PBEsol run on triiron aluminide (space group P4/mmm), copper-for-iron substitution (Cu_{Fe}) (next to 4 Al and 10 Fe), 1 in 24 finished: density of electronic states g(E) within roughly 0.4 eV on either side of the Fermi level = 0.986 states/eV per atom, near-E_F spin polarization = -17.23 %, total magnetic moment per cell = 46.46 Bohr magnetons, maximum local spin moment = 2.419 Bohr magnetons